Computed values

r²SCAN+rVV10 gives Li7MgSi8O7N9 [P1] a mass per unit volume of 2.82 g/cm3, an energy above the convex hull of competing phases of 42 meV/atom and a cohesion energy of 5.56 eV atom⁻¹.
DFT (r2SCAN) gives RbSbS3 [#4] a mass per unit volume of 3.28 g/cm3, an energy above the convex hull of competing phases of 35 meV/atom and a cohesion energy of 3.09 eV atom⁻¹.
r²SCAN+rVV10 gives Mg5Sn3P6Te2 [#217] a mass per unit volume of 3.59 g/cm3, an energy above the convex hull of competing phases of 30 meV/atom and a cohesion energy of 3.39 eV atom⁻¹.
DFT (r2SCAN) predicts that MoFeAs2 [#11] (no spin) has a mass per unit volume of 8.43 g/cm3, a cohesion energy of 4.08 eV atom⁻¹ and a DOS at the Fermi level of 0.80 per eV per atom.